Computed values

Q: What does PW91 give for monoclinic Zr₃SnSi₄S₂O₁₄ (Pm) (remark: doubtful: it includes the strain energy of another functional's geometry)?
A: The energy of mixing from Zr2Si2SO7 and Sn2Si2SO7 in the Cm structure is -12.54 meV/atom.